DFT results

We ran DFT-LDA on Hf substituting for Zr in BaZrAg2Sb4 (P4mm) (1 in 4) (remark: doubtful) and found that its substitutional energy is 0.6 eV.